First-principles data

formula; space group; system; measured; functional; remark; formation energy [eV/atom]
Li4CuMnO4; P2/m; -; -; r2SCAN+rVV10; doubtful: it includes the strain energy of another functional's geometry; -1.8
GST-124; I-4m2; -; GeSb2Te4 (phase not stated): formation enthalpy -92 kJ/mol; r²SCAN; -; 0.0
WMoTe4; -; isolated sheet; -; LAK; doubtful: it includes the strain energy of another functional's geometry; -0.1
Ta5VN6; P-6; -; -; r²SCAN; -; -1.3